Simulation summary

orthorhombic MoPd₂Ge₃ [Pmc2₁] by r²SCAN => average Bader volume of Mo 15.1 Å³, average Bader volume of Pd 17.0 Å³, average Bader volume of Ge 15.2 Å³